{"formula": "zinc-blende InP", "sg": "F-43m", "case": "As on In's site, charge +1, 1 unpaired electron, no free-carrier scattering, 1e20 defects/cm³", "xc": "r2SCAN + T-matrix and Boltzmann transport", "remark": "this method missed its lab check on dopants that give free carriers; the defect's scattering is probably a little low; leaves out scattering by the defect's spin or reorientation", "mean phonon-defect scattering rate at 0.5 THz (force-constant perturbation only) [ns⁻¹]": 0.26, "mean phonon-defect scattering rate at 1 THz (force-constant perturbation only) [ns⁻¹]": 7.3, "mean phonon-defect scattering rate at 1.5 THz (force-constant perturbation only) [ns⁻¹]": 69, "mean phonon-defect scattering rate at 2 THz (force-constant perturbation only) [ns⁻¹]": 41, "mean phonon-defect scattering rate at 3 THz (force-constant perturbation only) [ns⁻¹]": 27}
{"formula": "α-Ga2O3", "sg": "R-3c", "case": "As on O's site, charge +5, As relaxed off the site, like an interstitial beside a vacancy, no free-carrier scattering, 1e20 defects/cm³", "xc": "PBEsol (partly with r2SCAN force constants) + T-matrix and Boltzmann transport", "remark": "the same calculation in r2SCAN missed its lab check on dopants that give free carriers; the defect's scattering is probably a little low", "mean phonon-defect scattering rate at 1.5 THz (force-constant perturbation only) [ns⁻¹]": 83, "mean phonon-defect scattering rate at 2 THz (force-constant perturbation only) [ns⁻¹]": 230, "mean phonon-defect scattering rate at 3 THz (force-constant perturbation only) [ns⁻¹]": 330, "mean phonon-defect scattering rate at 4 THz (force-constant perturbation only) [ns⁻¹]": 220, "mean phonon-defect scattering rate at 6 THz (force-constant perturbation only) [ns⁻¹]": 250, "mean phonon-defect scattering rate at 8 THz (force-constant perturbation only) [ns⁻¹]": 260}
{"formula": "GaAs", "case": "Ga-site Cr, charge q = 0, 2S = 3, n_def = 1×10²⁰ cm⁻³", "xc": "r2SCAN + T-matrix and Boltzmann transport", "remark": "this method missed its lab check; leaves out scattering by the defect's spin or reorientation; rough, as its electronic state depends on the k-points", "mean phonon-defect scattering rate at 0.5 THz (force-constant perturbation only) [ns⁻¹]": 3.4, "mean phonon-defect scattering rate at 1 THz (force-constant perturbation only) [ns⁻¹]": 530, "mean phonon-defect scattering rate at 1.5 THz (force-constant perturbation only) [ns⁻¹]": 66, "mean phonon-defect scattering rate at 2 THz (force-constant perturbation only) [ns⁻¹]": 45, "mean phonon-defect scattering rate at 3 THz (force-constant perturbation only) [ns⁻¹]": 42, "mean phonon-defect scattering rate at 4 THz (force-constant perturbation only) [ns⁻¹]": 6.7}
{"formula": "zinc-blende AlP", "sg": "F-43m", "case": "interstitial B, charge +1, no free-carrier scattering, 1e20 defects/cm³", "xc": "r2SCAN + T-matrix and Boltzmann transport", "remark": "this method missed its lab check on dopants that give free carriers; the defect's scattering is probably a little low", "mean phonon-defect scattering rate at 1 THz (force-constant perturbation only) [ns⁻¹]": 0.32, "mean phonon-defect scattering rate at 1.5 THz (force-constant perturbation only) [ns⁻¹]": 2.3, "mean phonon-defect scattering rate at 2 THz (force-constant perturbation only) [ns⁻¹]": 14, "mean phonon-defect scattering rate at 3 THz (force-constant perturbation only) [ns⁻¹]": 180, "mean phonon-defect scattering rate at 4 THz (force-constant perturbation only) [ns⁻¹]": 96, "mean phonon-defect scattering rate at 6 THz (force-constant perturbation only) [ns⁻¹]": 71}
{"formula": "ZnO", "case": "Zn-site Rh, charge q = 0, 2S = 3, n_def = 1×10²⁰ cm⁻³", "xc": "HSE06 (partly with r2SCAN force constants) + T-matrix and Boltzmann transport", "remark": "the same calculation in r2SCAN missed its lab check; leaves out scattering by the defect's spin or reorientation; the longest shear waves are probably too slow", "mean phonon-defect scattering rate at 0.5 THz (force-constant perturbation only) [ns⁻¹]": 0.027, "mean phonon-defect scattering rate at 1 THz (force-constant perturbation only) [ns⁻¹]": 0.33}